compound, space group, case, functional, result
Sb2Zn, "Pna21, #33", carriers: electrons, "PBEsol, with HSE06's band energies", magnitude of the Seebeck coefficient at an electron concentration of 10¹⁸ cm⁻³ in that model 440 uV/K; electron density-of-states effective mass (HSE06) 1.00 m₀
AsSb, "P213, #198", carriers: electrons, "PBEsol, with HSE06's band energies", magnitude of the Seebeck coefficient at an electron concentration of 10¹⁸ cm⁻³ in that model 490 uV/K; electron density-of-states effective mass (HSE06) 1.89 m₀
rhombohedral Al4C3, "R-3m, #166", -, "PBEsol, with HSE06's band energies", magnitude of the Seebeck coefficient at an electron concentration of 10¹⁸ cm⁻³ in that model 470 uV/K; electron density-of-states effective mass (HSE06) 0.97 m₀; μ(m*_DOS/m_0)^(3/2) for electrons 280 cm²/Vs
ordered In0.4Al0.6Sb, "C2, #5", carriers: electrons, "PBEsol, with HSE06's band energies", magnitude of the Seebeck coefficient at an electron concentration of 10¹⁸ cm⁻³ in that model 360 uV/K; acoustic phonon contribution to electron resistivity (to the nearest 5%) 15 %
SeTeW, "R3m, #160", carriers: electrons, "PBEsol, with HSE06's band energies", magnitude of the Seebeck coefficient at an electron concentration of 10¹⁸ cm⁻³ in that model 440 uV/K; electron density-of-states effective mass (HSE06) 0.96 m₀
chalcopyrite Sb2SiZn, -, carriers: electrons, "PBEsol, with HSE06's band energies", magnitude of the Seebeck coefficient at an electron concentration of 10¹⁸ cm⁻³ in that model 370 uV/K; electron density-of-states effective mass (HSE06) 0.73 m₀